DFT results

amorphous Si2N2O with surface concentrations [NH2] = 1.7 nm⁻², [OH] = 3.4 nm⁻² and [NH] = 3.4 nm⁻², etch step (*NH)2(*O)Si(OH) + HCl(g) → (*NH)2(*O)SiCl + H2O(g) (HCl replacing OH), Si site, starting coordination 2 O (1.62, 1.66 Å) + 2 N (1.70, 1.73 Å), rupture of the 1.62 Å bond, lateral cell area 1.18 nm² by r2SCAN+rVV10 (remark: a proton is already shared or passed in the adsorbed state; one patch of a glass that a learned potential made; one site of one small amorphous model; the surface is metastable, as it has a lower form) -> ZPE correction to the activation energy from the adsorbed state 0.01 eV, zero-point energy correction to the adsorption energy prior to reaction 0.12 eV